Calculated properties

With rev-vdW-DF2, we obtain for IrF6 adsorbed on Ir(111) precovered with 5.8 CO per nm² (1.03 nm² cell) a shortest bond from adsorbate Ir to surface Ir of 2.63 Å, a shortest bond from adsorbate F to surface Ir of 2.10 Å and a longest Ir-F bond length within the adsorbate of 2.18 Å.